Calculated properties

Task: estimate the RPBE on rescaled r2SCAN geometries result for a free-standing (001) slab, 1.95 nm thick, of MoSi<sub>2</sub> in I4/mmm (15 atomic layers, both faces Si-terminated and cut 1.29 Å above the next Mo layer).
Answer: N(E<sub>F</sub>) 0.140 states/(eV atom)

Q: What does RPBE on rescaled r2SCAN geometries give for a free-standing (0001) slab, 1.08 nm thick, of Os in P6<sub>3</sub>/mmc (5 atomic layers)?
A: The N(E<sub>F</sub>) is 1.18 states/(eV atom).

Q: What does r2SCAN meta-GGA give for a free-standing wire, 0.79 nm across and running along [110], of Mo in Im-3m (14 atoms per repeat) (remark: magnetic here, unlike the bulk, perhaps spuriously)?
A: The N(E<sub>F</sub>) is 0.968 states/(eV atom).

Q: What does r2SCAN on rescaled PBEsol geometries give for a free-standing (100) slab, 0.78 nm thick, of Pt in Fm-3m (4 atomic layers)?
A: The N(E<sub>F</sub>) is 1.66 states/(eV atom).

Task: estimate the GGA-PBEsol result for randomly distributed substitutional Y on Al sites in Al<sub>2</sub>Y in Fd-3m (5.9 per 100 lattice sites, or 9% of the Al sites).
Answer: N(E<sub>F</sub>) 0.60 states/(eV atom)

Q: What does RPBE on rescaled r2SCAN geometries give for a free-standing 1.43 nm thick (111) film of Au in Fm-3m (6 atomic layers)?
A: The N(E<sub>F</sub>) is 0.307 states/(eV atom).

Task: estimate the RPBE on rescaled r2SCAN geometries result for a free-standing 0.44 nm thick (11-20) film of TaN in P-6m2 (3 atomic layers).
Answer: N(E<sub>F</sub>) 0.499 states/(eV atom)

Q: What does PBEsol + non-self-consistent spin-orbit coupling on rescaled r2SCAN geometries give for a free-standing (100) slab, 0.23 nm thick, of ZrN in Fm-3m (1 atomic layer) (remark: a slightly lower magnetic state may exist)?
A: The N(E<sub>F</sub>) is 0.850 states/(eV atom).

Task: estimate the LDA on PBEsol geometries result for randomly distributed substitutional Si on Ti sites in TiSi<sub>2</sub> in Fddd (6.2 per 100 lattice sites, or 19% of the Ti sites) (remark: many defects may have changed form on relaxing).
Answer: N(E<sub>F</sub>) 0.40 states/(eV atom)

Q: What does PBEsol on rescaled r2SCAN geometries give for a free-standing 0.66 nm thick (0001) film of NbSi2 in P6222 (3 atomic layers)?
A: The N(E<sub>F</sub>) is 0.743 states/(eV atom).

Q: What does r2SCAN meta-GGA give for a free-standing (110) slab, 1.14 nm thick, of Cu in Fm-3m (9 atomic layers)?
A: The N(E<sub>F</sub>) is 0.267 states/(eV atom).

Task: estimate the LDA on PBEsol geometries result for randomly placed interstitial B atoms in Ru in P63/mmc (12.0 per 100 lattice sites).
Answer: N(E<sub>F</sub>) 0.81 states/(eV atom)

Q: What does GGA-PBEsol give for a free-standing (0001) slab, 2.97 nm thick, of Co in P6<sub>3</sub>/mmc (15 atomic layers)?
A: The N(E<sub>F</sub>) is 0.863 states/(eV atom).

Task: estimate the RPBE on rescaled r2SCAN geometries result for a free-standing (100) slab, 1.26 nm thick, of NiSi<sub>2</sub> in Fm-3m (9 atomic layers, both faces Si-terminated).
Answer: N(E<sub>F</sub>) 0.400 states/(eV atom)

Q: What does LDA on PBEsol geometries give for randomly placed interstitial B atoms in Ta in Im-3m (6.0 per 100 lattice sites)?
A: The N(E<sub>F</sub>) is 1.1 states/(eV atom).

Task: estimate the r2SCAN meta-GGA result for a free-standing wire, 1.47 nm across and running along [110], of Al in Fm-3m (30 atoms per repeat).
Answer: N(E<sub>F</sub>) 0.277 states/(eV atom)

Task: estimate the LDA on PBEsol geometries result for atomic site-swapping disorder in Al<sub>6</sub>Re in Cmcm (long-range order parameter 0.75, where 1 is ordered and 0 random) (remark: the perfect host distorts too).
Answer: N(E<sub>F</sub>) 0.34 states/(eV atom) and excess energy per atom over the defect-free crystal 0.091 eV/atom

Task: estimate the LDA on PBEsol geometries result for O atoms dispersed at random in the lattice interstices of Ni<sub>2</sub>Al<sub>3</sub> in P-3m1 (6.0 per 100 lattice sites, begun on the site that a DFT search chose) (remark: the interstitials may not be on their most stable site; many interstitials left their starting site; not fully relaxed).
Answer: N(E<sub>F</sub>) 0.25 states/(eV atom)

Task: estimate the LDA on PBEsol geometries result for randomly distributed substitutional Al on W sites in W in Im-3m (3.0 per 100 lattice sites).
Answer: N(E<sub>F</sub>) 0.43 states/(eV atom)

Q: What does r2SCAN on PBEsol geometries give for randomly distributed substitutional Ti on Al sites in TiAl in P4/mmm (5.9 per 100 lattice sites, or 12% of the Al sites)?
A: The N(E<sub>F</sub>) is 0.87 states/(eV atom).

Task: estimate the LDA on PBEsol geometries result for randomly placed B atoms on N sites in HfN in Fm-3m (2.9 per 100 lattice sites, or 6% of the N sites).
Answer: N(E<sub>F</sub>) 0.31 states/(eV atom)

Q: What does r2SCAN on PBEsol geometries give for a-Ru<sub>65</sub>Al<sub>35</sub> (melt-quenched) (remark: a learned potential made the glass)?
A: The DOS at the Fermi level is 0.78 states/(eV atom).

Task: estimate the LDA on PBEsol geometries result for atomic site-swapping disorder in Al<sub>3</sub>Nb in I4/mmm (D022 structure, long-range order parameter 0.00, where 1 is ordered and 0 random) (remark: a cell changed shape, which a film might not allow).
Answer: N(E<sub>F</sub>) 0.52 states/(eV atom) and excess energy per atom over the defect-free crystal 0.290 eV/atom

Task: estimate the r2SCAN meta-GGA result for a free-standing wire, 0.47 nm across and running along [001], of RhSi in Pnma (8 atoms per repeat, as Rh4Si4) (remark: partly reconstructed from the ideal cut).
Answer: Fermi-level density of states D(E<sub>F</sub>) after broadening (E<sub>F</sub> lying in the energy gap) 0.0124 states/(eV atom)